compound & space group & functional & DFT band gap change on transformation to the chalcopyrite structure [eV] & (V_chalcopyrite − V_original)/V_original [%] \\
\hline
MgCaS₂ & No. 166 & the relaxation of a second structure type (r²SCAN) & 0.88 & 30.7 \\